DFT results

Calculations on an excess oxygen atom in a-Ru50Zr50 (averaged over cells, most stable site half occupied in equilibrium with ideal triplet O2 gas) with r2SCAN meta-GGA (remark: not checked against measurements; a most stable site has a host atom moved to another place, and a lower one may have been missed; a learned potential made the glass) yield a log₁₀(P_gas/1 bar) at T = 25 °C of -160.8, a log₁₀(P_gas/1 bar) at T = 100 °C of -126.7 and a log₁₀(P_gas/1 bar) at T = 400 °C of -66.2.